With r²SCAN, we obtain for BaCoZn$_2$Ga in P4/mmm a unscreened plasma energy of free electrons of 1.91 eV, a least unscreened plasma energy over polarisations of 1.83 eV, a lowest plasmon of 12.05 eV, a sunlight absorbed by an opaque piece of 52 %, a daylight through a 10 nm film of 21 % and a width of hyperbolic range of 0.00 eV.